low-density amorphous InGaZnO4 (4.75 g/cm³), O atom (bonded to 3 In and 1 Zn; 3.89 Å from the defect) at an O vacancy holding one H (charge -1; as H on metal; the missing O was bonded to 1 In, 1 Ga and 2 Zn; nearest metals Zn at 1.7 Å, Ga at 2.0 Å, Zn at 2.3 Å, In at 2.5 Å and Zn at 3.2 Å)
functional: r²SCAN
remark: not checked against measurements; a learned potential made the glass; it may ionize in a larger cell; metals trap two of the electrons, and in HSE06 such forms are almost never as stable as charge +1; without the cell's charged background, about 0.2 eV higher per unit of positive charge; with the core hole its sign may differ
O 1s BE shift (initial state only) vs. mean O BE of the defect-free film: -0.05 eV
initial-state O 1s core-level binding energy shift relative to the same atom in the defect-free structure: -0.04 eV